Computed values

monoclinic ordered Ca₂Al₁.₅Ga₀.₅O₅ (space group No. 8)
functional: r2SCAN
calculated band gap: 3.76 eV

hexagonal PtV₃Zr₂ (space group No. 194), neutral vanadium on the zirconium site, 36-atom supercell, elemental reference states
functional: HSE06
remark: doubtful: it includes the strain energy of another functional's geometry
formation enthalpy: 1.34 eV

monoclinic AuSrBa₄ (space group No. 11), (010) slab, slab thickness = 4.2 Å
functional: MACE-MPA-0 (machine-learned potential)
surface energy: 0.29 J/m^2

monoclinic Al₃Ga₂BAs₆ (space group No. 8), neutral native gallium interstitial (Gaᵢ), 72 atoms per supercell
functional: r2SCAN+D3(BJ)
total spin moment per cell: 1 μB
largest atomic spin magnetic moment: 0.080 μB

rhombohedral AlAu₄ScMg₂ (space group No. 166), neutral aluminum vacancy defect (VAl), 32 atoms per supercell
functional: r2SCAN
density of states within about 0.4 eV of the Fermi energy: 0.400 states/eV per atom

monoclinic LiO₂ (space group No. 14), nitrogen substitutional on oxygen (NO) (4-fold site), site fraction 1/32
functional: DD-RSH-CAM
calculated widest band gap in the vicinity of the Fermi level: 2.854 eV
calculated highest occupied to lowest unoccupied eigenvalue gap: 2.854 eV
total spin moment per cell: 1 μB
largest atomic spin magnetic moment: 0.432 μB

hexagonal Ir₃PuB₂ (space group No. 191), palladium substitutional on iridium (PdIr), site fraction 1/18
functional: r2SCAN
remark: doubtful: it includes the strain energy of another functional's geometry
substitution energy E_sub: 0.49 eV

cubic GaPtGe (space group No. 216), (110) slab, slab thickness = 8.4 Å
functional: PBEsol
calculated band gap: 0.00 eV

TiNiSi (space group P-62m)
functional: HSE06
density of states within about 0.4 eV of the Fermi energy: 0.380 states/eV per atom

damiaoite (In₂Pt), arsenic substitutional on platinum (AsPt), site fraction 1/8
functional: r2SCAN
lattice constant a: 6.442 Å
average bond length at the dopant site (8 nearest neighbors): 2.934 Å
change in average atomic volume: 1.804 %

hexagonal SnNi₂Sb (space group No. 187), (112̄0) slab, slab thickness = 5.9 Å
functional: PBEsol
vacuum work function: 4.52 eV

rhombohedral Sc₂S₃ (space group No. 148), neutral scandium vacancy defect (VSc) (site 1 of 3), 30 atoms per supercell
functional: HSE06
remark: doubtful: a missing or small moment may come from starting with too little spin, or none
calculated widest band gap in the vicinity of the Fermi level: 2.121 eV
experimental value: undoped Sc2S3 (Fddd): band gap 2.8 eV